Calculations on the insertion channel of the gas-phase SiCl2 + CuCl reaction leading to Cu(SiCl3) with ωB97X-D3(BJ) yield a partial charge on the product's copper atom (Hirshfeld scheme) of 0.30 e and a partial charge on the product's silicon atom (Hirshfeld scheme) of 0.11 e.